plasma-free ALD of Ru metal on Ru(0001) by successive pulses of RuF5, NH3 and H2, doses: 10 Pa for 2 s then 100 Pa for 10 s then 100 Pa for 10 s, with 5 s purges by a mean-field microkinetic model on rev-vdW-DF2 (worse than guessing on published processes) (remark: this model missed its lab check; by-products leave only because the model's crowding weakens their binding; self-limited growth) => net Ru growth per cycle at 200 °C 0.31 atoms/nm², net Ru growth per cycle at 400 °C 0.56 atoms/nm²
cleavage of the Ta–O bond by aqueous F⁻ in the TaO(OH)2-OTaO(OH)2 cluster model of Ta2O5, no further explicit waters, etchant at 1 mol/L, a path on which the metal first binds the new group by ωB97M-V/C-PCM//B3LYP-D4 (remark: this method missed its lab check; includes the metal's uptake of water; the metal may hold too few waters; with so few waters the separated reactants lie too high, so the etchant seems too reactive; forms with a further bridge, which can be much lower, were left out) => ΔG of the reactant complex vs. separated reactants (25 °C) -55.6 kJ/mol, free energy of the Ta–F bond-forming transition state TS1 relative to the isolated reactants at 25 °C -52.9 kJ/mol, G_rel of the intermediate after coordination of a new non-water ligand to the metal and before bond cleavage (25 °C, reference: separated reactants) -138.5 kJ/mol, G_rel(TS2) at 25 °C (Ta–O bond rupture, isolated reactants = 0) -48.0 kJ/mol, ΔG_PC relative to isolated reactants (T = 25 °C) -34.4 kJ/mol